r²SCAN+rVV10 predicts that Mg adatom on a free-standing 1T-HfS2 monolayer containing a single top-layer S vacancy (at the saddle point for penetration through the sheet) (remark: the spin state depends on the k-mesh) has a site-projected moment of Mg (Hirshfeld scheme) of 0.00 μ_B and a total spin moment M_tot of 0 μ_B. DD-r²SCAN gives an O vacancy defect (Vac_O) in sinoite (Si2N2O) (net spin moment: 0 μB for charge +2, 1 μB for charge +1) (remark: one charge is never the lowest (negative U); such barriers missed their lab check, and real ones can be far lower) a Marcus barrier for electron capture in charge state +2 of 1.23 eV, a classical hole capture barrier at charge +1 from the configuration coordinate diagram of 0.04 eV and a hole capture barrier from Marcus theory (initial charge state +1) of 0.01 eV.